Calculated properties

Within binary-encounter-Bethe (BEB) theory on G0W0 levels//ωB97X-D3(BJ), gaseous SnOBr (name: bromooxotin) (remark: not checked against measurements) is found to have a total electron ionization cross section at 12 eV of 0.592 Å², a total electron ionization cross section at 15 eV of 2.22 Å², a total electron ionization cross section at 20 eV of 4.67 Å², a total electron ionization cross section at 30 eV of 7.60 Å², a total electron ionization cross section at 50 eV of 9.61 Å² and a total electron ionization cross section at 70 eV of 9.80 Å².

The etch step CF4(g) → CF3 (on 1 Mg and 1 O) + F (on 1 Mg), with the surface's Mg-O parted (CF4 breaking its C-F bond) on (100) face of MgO with no preadsorbed species (simulation box with 1.41 nm² in-plane area) was studied in r2SCAN+rVV10 (remark: charges from the smooth valence density), where its q_Bader(TS) summed over the atoms from the gas equals -0.42 e and its net Bader charge on the atoms originating from the gas, with the products adsorbed equals -0.40 e.

Within PBEsol ΔSCF on r2SCAN+rVV10 geometries, a C atom (in C6H18N3Zr; bonded to 2 H, N and C; one of 2 alike) of the adsorbed product of the step N-Zr(NEtMe)3* + NH3 → N-Zr(NH2)(NEtMe)2* + HNEtMe (earlier: Zr(NEtMe)4 binds at N-H and loses NEtMe as HNEtMe) on NH2/NH-terminated β-Si3N4(0001) with 6.0 NH2 nm⁻² and 6.0 NH nm⁻² (surface coverage 0.67 nm⁻²) (remark: not checked against measurements; the product may have lower forms) is found to have a ΔEB(C 1s) relative to gas-phase tetrakis(ethylmethylamino)zirconium (C bonded to 2 H, N and C) of -1.52 eV.

Within r2SCAN+rVV10, the reaction NMe2* + H* → HNMe2 (ligand's removal by adsorbed hydrogen; following HNMe2 → NMe2* + H*) on bare W(110) (1.13 nm² cell) is found to have a ZPE contribution to the activation energy of -0.05 eV and a zero-point energy correction to the reaction energy to the separated products of 0.14 eV.

Within DFT-r2SCAN, a Zn atom (bonded to 4 O; 2.12 Å from the defect) at an O vacancy (charge +2; the missing O was bonded to 2 Ga and 2 Zn; nearest metals Ga at 1.7 Å, Zn at 2.1 Å, Ga at 2.5 Å, Zn at 2.7 Å and Ga at 3.1 Å) in a-InGaZnO4 at a low density of 4.75 g/cm³ (remark: such values missed their lab check; a learned potential made the glass; includes a lasting rearrangement of the glass) is found to have a ⁶⁷Zn quadrupole coupling constant (C_Q) of -9.8 MHz and an electric field gradient asymmetry parameter of 0.87.

the reaction Al(acac)I2* → AlI2* + acac* on Al/Cu-terminated θ-CuAl2(101) (acac: acetylacetonate) was studied in RPBE//rev-vdW-DF2 (remark: the path may rise further; only an estimate, as no saddle converged; the top lies below the separated reactants or products), where its apparent activation barrier, referenced to the gas-phase reactant equals 0.47 eV.

Si dangling bond with two Si and one O back bonds near the Si(001)/HfSiO4 interface (0.6 Å into the Si from interface 2, the lower (001) face of Si against HfSiO4, total charge 0, reaction: Si• + HCl → Si-Cl + H) was studied in r2SCAN+rVV10 (remark: one path at one site in one model; the released atom ends up bonded, not free; an end point may not be fully relaxed; the path dips below its end; not checked against measurements), where its FS energy referenced to the separated reactants, neutral dangling bond and gas-phase HCl equals 0.02 eV.

Cleavage through a sheet of N on Si sites in the (111) plane of CoSi2 [Fm-3m] (fluorite-type structure, 2.05 N per nm² or 1 per 4 primitive cells of the plane, neutral cell, cut between atomic planes 1.53 Å apart, with Si outermost on both sides) was studied in RPBE on rescaled r2SCAN geometries (remark: not checked against measurements; may be of another magnetic state), where its E_seg per N atom (bulk → relaxed cleavage surface, negative values weaken cohesion) equals -1.83 eV, its change in relaxed work of separation ΔW_sep/W_sep,0 relative to the pure crystal equals -22.3 % and its relaxed cleavage energy (sum over both faces) equals 2.04 J m⁻².

Within detailed balance with unit sticking on rev-vdW-DF2, CH3CH(CH3)CH3* on Al-terminated D0₂₃ (tI16) ZrAl3(110) (remark: this method missed its lab check on binding energies) is found to have a base-10 logarithm of the desorption rate constant in s⁻¹ at 200 °C of 11.7, a base-10 logarithm of the desorption rate constant in s⁻¹ at 300 °C of 12.2 and a base-10 logarithm of the desorption rate constant in s⁻¹ at 400 °C of 12.5.

Within RPBE//rev-vdW-DF2, the reaction MoH2(EtCp)2* → MoH(EtCp)2* + H* on Mo(110) precovered with 9.1 NH per nm² (slab area 1.75 × 10⁻¹⁴ cm² per cell) (remark: the layer rearranges into a higher form than its reference, and a lower one may exist; an adsorbate's ring lies on the surface, and has nearly left its metal; the layer has a lower arrangement that the search missed; the barrier may be far too high, as the path may not begin at the reactant's lowest pose; the reactant is unbound in this method, so this means little) is found to have an activation barrier relative to the adsorbed reactant of 0.17 eV.

Within LAK on r2SCAN geometries, an O atom (bonded to 2 In and 1 Ga; to 2 In and 2 Ga without the defect; 2.76 Å from the defect) at an O vacancy (charge 0; the missing O was bonded to 1 In, 1 Ga and 1 Zn; nearest metals Zn at 1.6 Å, Ga at 1.6 Å, In at 2.2 Å, Ga at 3.2 Å and Ga at 3.7 Å) in amorphous multicomponent oxide with In, Ga and Zn cations in a mole ratio of 3:2:1 (remark: such values missed their lab check; a learned potential made the glass) is found to have a NQCC C_Q for ¹⁷O of -3.25 MHz.

Within r2SCAN+rVV10, a Si atom (bonded to 2 C and Cl, and to O of the surface) of intact adsorbed SiMe2Cl2 on hydroxyl-covered monoclinic HfO2(-111) with OH densities of 2.3 nm⁻² (terminal) and 2.3 nm⁻² (bridging) (surface coverage 0.76 nm⁻²) (remark: partly dissociated, with a bond stretched by over 18%; at best metastable, as a reacted form is lower) is found to have a shortest Si–C bond of 1.85 angstrom, a distance from Si to its farthest bonded C neighbor of 1.87 angstrom, a bond distance R(Si–Cl) of 2.21 angstrom, a d(Si–O_surf) of 1.71 angstrom and a height above the topmost non-hydrogen atom of the adsorbate-free surface of 1.6 angstrom.

Within RPBE//r2SCAN+rVV10, the etch step (*O)SiF3 + H(g) → *O• + SiHF3(g) (H• breaking the last Si-O back bond, from the Si side; once the site has reacted with 2 HF) on (101) surface of α-cristobalite SiO2 with 4.9 F/nm² (periodic surface cell, 1.63 nm² in area) (remark: not checked against measurements) is found to have a reactant adsorption energy before reaction (negative means binding) of 0.14 eV.

B substituted at the Hf position in non-crystalline Hf41Si11N48 (averaged over sites) was studied in RPBE on r2SCAN geometries (remark: not checked against measurements; a learned potential made the glass; sites were chosen for an easy hop of the host's atom), where its vacancy exchange barrier with a neighboring Hf vacancy equals 1.38 eV.

Nb at a substitutional site in alpha-germanium (BTE-RTA, T = 300 K, n_def = 1 × 10^20 cm^-3, charge q = +1, Nb relaxed into a vacancy–Nb_i-like complex, phonon–electron scattering omitted) was studied in PBEsol (partly with r2SCAN force constants) + T-matrix and Boltzmann transport (remark: the same calculation in r2SCAN missed its lab check on dopants that give free carriers; rough, as its electronic state depends on the k-points; the host's gap nearly or wholly closes in this functional; rough, as an atom is too loosely held to be harmonic; the force constants are rough; sensitive to a small gap between the defect's levels), where its phonon frequency at 50% cumulative lattice thermal conductivity equals 0.57 THz and its phonon MFP at 50% thermal conductivity accumulation equals 1300 nm.

Within r2SCAN + one-dimensional multiphonon theory with HSE06 coupling, a defect pair of an interstitial N atom and N at the C position in 4H-carborundum (quasi-cubic (k) C site, total magnetic moment 1 μB for q = +1 and 0 μB for q = 0, metastable configuration for q = 0) (remark: it has rearranged away from the named sites; the carrier changes its orbital on the way; from an extrapolated curve; such values missed their lab check badly, and real capture can be far faster) is found to have a direct multiphonon hole capture cross-section at 300 K, charge state 0 of 4.5e-15 cm².

Within LC-ωPBE-D3(BJ)/SMD//B3LYP-D4 with no outer waters, the formation of [PtBr(H2O)3]⁺ from [Pt(H2O)4]²⁺ and Br⁻ in water with loss of H2O (remark: the same calculation in ωB97M-V/SMD missed its lab check; the method's mean absolute error on like measurements is 10.4 log units) is found to have a decadic logarithm of the complexation constant at 25 °C of 16.1.

Within DFT-r2SCAN, an In atom (bonded to 5 O; 2.74 Å from the defect) at an O vacancy holding two H (charge +2; as one H on metal and a hydroxyl; the missing O was bonded to 2 In and 2 Ga; nearest metals Ga at 1.9 Å, Ga at 2.4 Å, In at 2.5 Å, In at 3.0 Å and In at 3.4 Å) in amorphous multicomponent oxide with In, Ga and Zn cations in a mole ratio of 2:3:1 (remark: such values missed their lab check, which had only other elements; a learned potential made the glass) is found to have a QCC C_Q for In-115 of 227 MHz and an electric field gradient asymmetry parameter of 0.58.

an antipolar o-Hf0.5Zr0.5O2 (001) film (Pbca, freestanding, 6 cation layers thick) ((hkl) relative to a 10.0 Å × 5.2 Å × 5.1 Å cell, planes alternately Hf and Zr, adsorbate-free, 2 Gd on Hf sites with 1 V_O per 53 Å² cell, dopants in the first cation layer) was studied in one-shot HSE06 on r2SCAN+rVV10 orbitals and geometries (remark: not checked against measurements; includes a lasting rearrangement of the host), where its solution energy relative to bixbyite Gd2O3 and monoclinic HfO2 equals -0.367 eV per Gd.

A Ge atom (bonded to 4 Co of the surface) of reacted GeCl4 (split into Ge (on Co) and 4 × Cl (on Co)) on pristine cobalt (0001) substrate (surface coverage 1.19 nm⁻²) was studied in RPBE ΔSCF on r2SCAN+rVV10 geometries (remark: its lab check passed, but had no case like this; a 3p hole stands in for the 3d one; other products may be lower), where its binding energy of the Ge 3d5/2 photoemission line (zero at the Fermi level, calibrated using one measured line) equals 28.65 eV.

ZrO2:Se in the polar Pca21 orthorhombic phase, 3.12% anion-site substitution (stress: 0, cell: Zr32O62Se2, polarization reversal path: lowest found without constraints, formula units switched: 32) was studied in HSE06 on r2SCAN+rVV10 geometries (remark: not checked against measurements), where its ferroelectric switching barrier equals 24.9 meV per formula unit.

Ir at the In position in ZB indium(III) phosphide (most favourable atomic arrangement for each defect charge) was studied in DFT-HSE06 (remark: the spin is unsure), where its relaxation volume for q = -1, EF at the VBM equals -15.2 Å^3, its defect relaxation volume in charge state -1 at EF = E_CBM equals -29.3 Å^3, its biaxial strain coefficient of the formation energy ((001) plane, tensile strain positive) in charge state -1, Fermi energy at the valence-band maximum equals 61 meV/% and its slope of defect formation energy vs. tensile strain, uniaxial stress along [110], charge -1, Fermi level at the valence band edge equals 30 meV/%.

Within ωB97M-V/SMD//B3LYP-D4, the aqueous-phase reaction of HF with the cyclic silicon nitride cluster Si(OH)2NH(SiH2NH) that breaks the Si–N bond of Si(OH)2-NH (direct reaction in 1 M etchant without forming an adduct, 3 extra explicit solvent waters) (remark: this method missed its lab check; the change with temperature is unreliable; ωB97M-V's Si-N barriers are far below those from measured etch rates) is found to have a Δ‡G at 80 °C (greatest increase from the reactants or any preceding local minimum) of 30.7 kJ mol⁻¹ and a log10(k_Eyring/s⁻¹) per bond at 80 °C with 1 mol/L etchant of 8.3.

A defect pair of Ge at the Ga position and Fe at the Ga position in wurtzite gallium(III) nitride [P63mc] (most favourable atomic arrangement for each defect charge) was studied in DFT-HSE06 (remark: not checked against measurements), where its relaxation volume in charge state 0 equals 1.5 Å^3, its biaxial strain coefficient of the formation energy, (001) plane, tensile strain positive, charge state q = 0 equals -37 meV/%, its dE_f/dε for uniaxial stress ∥ [100] (ε > 0 in tension, q = 0, min. over orientations) equals -23 meV/% and its strain derivative of the defect formation energy for uniaxial stress along [100] (tensile strain positive), charge state 0, maximum over defect orientations equals -2 meV/%.